Calculated properties

At the HSE06@PBE level, MgZn5S6 (Cm) (+1% uniaxial strain along [001]) shows a calculated E_gap of 3.3 eV.

According to r²SCAN, HgZnSb (P4/nmm) (at the lattice parameters of NaZnSb) has a calculated E_gap of 0.0 eV.

According to GGA-PBE, Zn3Pt3Si2 (Pmmm) (at 4 GPa) has a calculated E_gap of 0.0 eV.

In experiments on unstrained HgCl (I4/mmm), the band gap is 3.5 eV. At the r²SCAN level, HgCl (I4/mmm) (-1% biaxial strain in the (100) plane) shows a calculated E_gap of 2.7 eV.

According to SCAN, HfZrO4 (P-4m2) has a calculated E_gap of 4.8 eV.

In the lab, ZnGeP2 (I-42d) shows a band gap of 2.2 eV (chalcopyrite, 0 K, direct). At the LAK level, chalcopyrite ZnGeP2 (I-42d) shows a calculated E_gap of 1.8 eV.

At the PBE+D3(BJ) level, BiNbSe2Te2 (P-6m2) shows a calculated E_gap of 0.0 eV.

According to HSE, a sheet of GaSe has a calculated E_gap of 2.9 eV.

Measurements on unstrained Si3N4 (amorphous) find a band gap of 5.0 eV (stoichiometric). At the r²SCAN+D4 level, willemite-II Si3N4 (I-43d) (+2.25% shear strain between [001] and [110]) shows a calculated E_gap of 4.6 eV.

At the r²SCAN level, RuCoNiSi6 (P3m1) (uniaxially strained by -1% along [1-100]) shows a calculated E_gap of 0.0 eV.

Experiment gives unstrained Se (hexagonal, P3121) a band gap of 1.74 eV (300 K). According to HSE06@PBE, trigonal Se (P3_121) (ε = +2% along [11-20], all other strain components zero) has a calculated E_gap of 1.6 eV.

According to GGA-PBEsol, SnSi3O8 (Pmm2) has a calculated E_gap of 3.0 eV.